Computed values

* In4AsP3 [P-43m], interstitial B, an ordered alloy, with the pure elements as reservoirs: HSE06 (remark: a lower state may be missing; not checked against measurements) defect formation energy with EF halfway between the VBM and CBM 3.25 eV, thermodynamically stable charge state at EF = E_VBM + Eg/2 1 e, charge-state +3 formation energy (EF at the VB maximum) 2.17 eV, charge-state +1 formation energy (EF at the VB maximum) 2.68 eV
* zinc-blende AlAs [F-43m], interstitial Co, with the pure elements as reservoirs: r2SCAN with HSE06 band edges (remark: a lower state may be missing; not checked against measurements) defect formation energy with EF halfway between the VBM and CBM 1.52 eV, thermodynamically stable charge state at EF = E_VBM + Eg/2 1 e
* zinc-blende BAs, P substituting for B, with the pure elements as reservoirs: rev-vdW-DF2 with HSE06 band edges (remark: not checked against measurements) defect formation energy with EF halfway between the VBM and CBM 3.31 eV, thermodynamically stable charge state at EF = E_VBM + Eg/2 1 e
* anatase TiO₂, Sb substituting for Ti, with the pure elements as reservoirs: HSE06 (remark: a hybrid suits this metal reservoir poorly; not checked against measurements) defect formation energy with EF halfway between the VBM and CBM 4.58 eV, thermodynamically stable charge state at EF = E_VBM + Eg/2 1 e, charge-state +1 formation energy (EF at the VB maximum) 2.74 eV
* B-Nb₂O₅, Ge substituting for Nb, with the pure elements as reservoirs: HSE06 (remark: a hybrid suits this metal reservoir poorly; not checked against measurements) defect formation energy with EF halfway between the VBM and CBM 5.59 eV, thermodynamically stable charge state at EF = E_VBM + Eg/2 -1 e, charge-state +1 formation energy (EF at the VB maximum) 5.53 eV, charge-state 0 formation energy (EF at the VB maximum) 6.52 eV, charge-state -1 formation energy (EF at the VB maximum) 7.68 eV
* ZnInGaO₄ (zinc indium gallium oxide) [R3m], Cr substituting for Zn, with the pure elements as reservoirs: r2SCAN with HSE06 band edges (remark: not checked against measurements) defect formation energy with EF halfway between the VBM and CBM -2.55 eV, thermodynamically stable charge state at EF = E_VBM + Eg/2 2 e
* ordered In₀.₇₅Al₀.₂₅As [P4̄3m], Y substituting for Al, an ordered alloy, with the pure elements as reservoirs: r2SCAN+rVV10 with HSE06 band edges (remark: not checked against measurements) defect formation energy with EF halfway between the VBM and CBM -0.79 eV, thermodynamically stable charge state at EF = E_VBM + Eg/2 0.00 e
* ScAl7N8 [Cm], interstitial Cl, an ordered alloy, with the pure elements as reservoirs: HSE06 (remark: a lower state may be missing; not converged with the cell's size; not checked against measurements) defect formation energy with EF halfway between the VBM and CBM 5.65 eV, thermodynamically stable charge state at EF = E_VBM + Eg/2 0.00 e, charge-state +1 formation energy (EF at the VB maximum) 3.35 eV, charge-state 0 formation energy (EF at the VB maximum) 5.65 eV, charge-state -1 formation energy (EF at the VB maximum) 8.54 eV